Simulation summary

Calculations on P212121 BaGeO3(001) on P42/mnm SnO2(101) with r2SCAN+rVV10 with HSE06 band edges yield a valence band offset of BaGeO3 with respect to SnO2 of -0.738 eV and a conduction band offset of BaGeO3 with respect to SnO2 of 1.91 eV.